Computed values

With DFT-HSE06, we obtain for W on In's site near the interface of amorphous HfO2 on amorphous In3GaZn2O8 (6.6 Å into the amorphous In3GaZn2O8 from interface 1) (remark: one site in one model; one charge is only metastable; the glass itself may hold the carrier; this method missed its lab check) a defect level (+3/+2) above EV of a-In3GaZn2O8 of 2.60 eV.

Calculations on In vacancy with 3 added H atoms near the amorphous Al2O3/amorphous In3GaZn2O8 interface (2.3 Å into the amorphous In3GaZn2O8 from interface 1) with HISS (remark: one site in one model; a metastable level in HSE06; the glass itself may hold the carrier; the same calculation in HSE06 missed its lab check) yield a defect level (+2/+1) above EV of a-In3GaZn2O8 of 2.32 eV and a defect level (+1/0) above EV of a-In3GaZn2O8 of 0.87 eV.